Simulation summary

According to r2SCAN, trigonal Zn2Co2Ge in P-3m1, no. 164 (uniaxial [11-20] strain of -1.6%) has a volume of 13.2 Å³ per atom. At the vdW-DF-cx level, antifluorite Li2Po shows a volume of 25.7 Å³ per atom. According to PET-OMAD-S+D3(BJ) (machine-learned potential), orthorhombic Al2ScN3 in Cmc2_1, no. 36 has a volume of 11.2 Å³ per atom. According to PBEsol, Ra2SrBr6 in P-62m has a volume of 32.5 Å³ per atom. At the r2SCAN level, tetragonal ZnBeGe2N4 in I-4, no. 82 (under 3 GPa) shows a volume of 10.1 Å³ per atom. According to r2SCAN, trigonal As3GaN4 in P3m1, no. 156 has a volume of 14.1 Å³ per atom. At the rVV10 level, rhombohedral Bi3SbSe2Te4 in R3m, no. 160 (uniaxial [1-100] strain of -0.75%) shows a volume of 33.3 Å³ per atom. According to PET-MAD-S 1.6 (machine-learned potential), triclinic In2Si2S3O3 in P1, no. 1 (uniaxial [001] strain of -2%) has a volume of 16.9 Å³ per atom. According to PBEsol, monoclinic NiCuGe3O8 in Cm, no. 8 (biaxial ε∥ = -0.75%, (100) plane) has a volume of 10.2 Å³ per atom. According to r2SCAN, tetragonal RuAuCaSi2 in I-4m2, no. 119 has a volume of 17.3 Å³ per atom. According to PET-MAD-S 1.6 (machine-learned potential), monoclinic VCa2AsO7 in Cm, no. 8 (uniaxial [100] strain of -0.5%) has a volume of 14.5 Å³ per atom. According to PET-OMAD-S (machine-learned potential), orthorhombic MoTiGe4 in F222, no. 22 has a volume of 15.1 Å³ per atom. At the r2SCAN+rVV10 level, Y2ScNiCu2Al3 in Amm2 shows a volume of 17.8 Å³ per atom. At the PBEsol level, cubic AlLiK2H6 in Fm-3m, no. 225 shows a volume of 11.5 Å³ per atom. According to r2SCAN-L, tetragonal Al2GaZr in I4/mmm, no. 139 has a volume of 17.4 Å³ per atom. At the optPBE-vdW level, orthorhombic Ag2WNbTa2 in Cmmm, no. 65 shows a volume of 18.0 Å³ per atom.